Formula, Space group, System, experiment, Functional, Result
AgCuGeTe3, "Cm, no. 8", -, -, PBE, lowest optical phonon at the zone centre (negative if imaginary) 32.69 cm⁻¹
NbS2, R-3m, -, -, r2SCAN+rVV10, lowest optical phonon at the zone centre (negative if imaginary) 218.4 cm⁻¹
K2AuAlI6, P4/mmm, -, -, SevenNet-0 (machine-learned potential), lowest optical phonon at the zone centre (negative if imaginary) -30.62 cm⁻¹
AgBaBi, "P-6m2, no. 187", -, -, PET-MAD-S 1.6 (machine-learned potential), lowest optical phonon at the zone centre (negative if imaginary) 52.57 cm⁻¹
NiSi2, Fm-3m, +1% biaxial strain in the (111) plane, -, SevenNet-l3i5 (machine-learned potential), lowest optical phonon at the zone centre (negative if imaginary) 255.0 cm⁻¹
In2GaAl3P6, "Cm, no. 8", -, -, GFN1-xTB (tight binding), lowest optical phonon at the zone centre (negative if imaginary) 53.53 cm⁻¹
TiAl, "P-6m2, no. 187", under biaxial strain of -2% in the (0001) plane, -, PBEsol, lowest optical phonon at the zone centre (negative if imaginary) 180.0 cm⁻¹
HfZrN2, "P4/mmm, no. 123", -, -, SevenNet-0 (machine-learned potential), lowest optical phonon at the zone centre (negative if imaginary) -40.43 cm⁻¹
beta-Ga2O3, C2/m, -, "electronic permittivity = 3.6 (β), refractive index = 1.93", PBEsol, lowest optical phonon at the zone centre (negative if imaginary) 105.7 cm⁻¹; mean electronic relative permittivity 4.122; long-wavelength refractive index (mean over directions) 2.030
cubic CsO4Cl, -, under biaxial strain of +2.4% in the (001) plane, -, LDA, lowest optical phonon at the zone centre (negative if imaginary) 43.48 cm⁻¹
InOCl, -, sheet, -, optB88-vdW, lowest optical phonon at the zone centre (negative if imaginary) 61.44 cm⁻¹
Ga2TeS, R-3m, -, -, PBEsol, lowest optical phonon at the zone centre (negative if imaginary) 86.00 cm⁻¹
B2 NiAl, "Pm-3m, no. 221", "under uniaxial strain of +3.6% in the [001] direction, other dimensions fixed", -, EAM (force field), lowest optical phonon at the zone centre (negative if imaginary) 302.5 cm⁻¹
Sc3AlN4, "C2/m, no. 12", +4.5% [100]/[010] shear strain, -, MACE-MPA-0 (machine-learned potential), lowest optical phonon at the zone centre (negative if imaginary) 166.5 cm⁻¹
Ga2AlAs2Sb, "Cm, no. 8", -, -, PET-OMAD-S+D3(BJ) (machine-learned potential), lowest optical phonon at the zone centre (negative if imaginary) 63.16 cm⁻¹
wurtzite InSb, -, uniaxial [1-100] strain of -0.75%, -, PBEsol, lowest optical phonon at the zone centre (negative if imaginary) 28.42 cm⁻¹
2H-AgInO2, P63/mmc, -2% biaxial strain in the (0001) plane, -, LDA, lowest optical phonon at the zone centre (negative if imaginary) 22.95 cm⁻¹
YSc4N5, "I4/mmm, no. 139", -, -, PBEsol, lowest optical phonon at the zone centre (negative if imaginary) 92.17 cm⁻¹
WSSe, P-3m1, "+1.5% uniaxial strain along [11-20], other dimensions held", -, optB88-vdW, lowest optical phonon at the zone centre (negative if imaginary) 23.00 cm⁻¹
purple plague (AuAl2), Fm-3m, +0.5% uniaxial strain along [111], -, optB88-vdW, lowest optical phonon at the zone centre (negative if imaginary) 206.5 cm⁻¹
FeSnF4, "Cmmm, no. 65", -, -, SevenNet-0 (machine-learned potential), lowest optical phonon at the zone centre (negative if imaginary) 35.70 cm⁻¹
Hg2ZnTe3, "C2, no. 5", under biaxial strain of -1% in the (100) plane, -, PBEsol, lowest optical phonon at the zone centre (negative if imaginary) 28.62 cm⁻¹
InGa2N2Sb, "Imm2, no. 44", -, -, PET-OMat-S (machine-learned potential), lowest optical phonon at the zone centre (negative if imaginary) 60.76 cm⁻¹
AgNiAl3, P3m1, -, -, SevenNet-0 (machine-learned potential), lowest optical phonon at the zone centre (negative if imaginary) 104.6 cm⁻¹
L10 NiPt, "P4/mmm, no. 123", -, -, EAM (force field), lowest optical phonon at the zone centre (negative if imaginary) 166.7 cm⁻¹
Li3Pb, "Fm-3m, no. 225", cell parameters taken from Li3Ge, -, PET-OMAD-S (machine-learned potential), lowest optical phonon at the zone centre (negative if imaginary) 257.9 cm⁻¹
Hf3NbO8, "Amm2, no. 38", -, -, SevenNet-l3i5 (machine-learned potential), lowest optical phonon at the zone centre (negative if imaginary) 61.86 cm⁻¹
BaSrTiSnO6, "F-43m, no. 216", -, -, rigid-ion Morse (force field), lowest optical phonon at the zone centre (negative if imaginary) 117.7 cm⁻¹
CuMg, "Pm-3m, no. 221", +0.75% [001]/[110] shear strain, -, EAM (force field), lowest optical phonon at the zone centre (negative if imaginary) 256.1 cm⁻¹
RuNiGeSi, Pm, -, -, SevenNet-0 (machine-learned potential), lowest optical phonon at the zone centre (negative if imaginary) 78.38 cm⁻¹
c-BP, -, "biaxially strained by +2.4% in the (001) plane, cell otherwise fixed", "unstrained BP (zincblende, F-43m): electronic permittivity = 8.6", PBE, lowest optical phonon at the zone centre (negative if imaginary) 760.0 cm⁻¹; mean electronic relative permittivity 9.237
HfTiGe2, "R-3m, no. 166", -, -, PET-OMAD-S (machine-learned potential), lowest optical phonon at the zone centre (negative if imaginary) 151.9 cm⁻¹